Simulation summary

## zirconium cobalt germanide (Zr2Co3Ge2) [R3m, No. 160]
r²SCAN results
E_f: -0.48 eV per atom

## rubidium lithium aluminum oxide (Rb2Li3AlO4) [Ibam, No. 72]
r²SCAN results
E_f: -2.22 eV per atom

## rubidium potassium neptunium chloride (Rb2KNpCl6) [P21/c, No. 14]
r2SCAN+U results
E_f: -2.34 eV per atom

## HfGeS [I4/mmm, No. 139]
r²SCAN results
E_f: -1.10 eV per atom

## barium bismuth arsenide (Ba2BiAs2) [Cmmm, No. 65]
r2SCAN+rVV10 results
E_f: -1.04 eV per atom

## titanium gold oxide (Ti2AuO) [Cmcm, No. 63]
r²SCAN results
E_f: -1.53 eV per atom

## intermetallic La6FeNiIn2 [I4mm, No. 107]
r²SCAN results
E_f: -0.26 eV per atom

## rubidium sodium rhodium chloride (RbNaRhCl6) [P312, No. 149]
r2SCAN+rVV10 results
E_f: -1.36 eV per atom